DFT results

VSb2 contact to Ge(110) by r²SCAN with HSE06 band edges (remark: this method failed its lab check) → electron injection barrier 0.47 eV, hole injection barrier 0.19 eV